{"compound": "LaFe3Si2", "space_group": "P63/mmc", "method": "DFT (r2SCAN)", "shear modulus [GPa]": 69, "Young's modulus [GPa]": 171}
{"compound": "Pd4LaBaRa2", "space_group": "P2_1/m", "method": "DFT (r2SCAN)", "shear modulus [GPa]": 14, "Young's modulus [GPa]": 36}
{"compound": "Ga2Ge2O7", "space_group": "Fd-3m", "method": "DFT (PBEsol)", "shear modulus [GPa]": 63, "Young's modulus [GPa]": 174}
{"compound": "OsO2", "space_group": "P4_2/mnm", "method": "DFT (r2SCAN)", "shear modulus [GPa]": 109, "Young's modulus [GPa]": 293}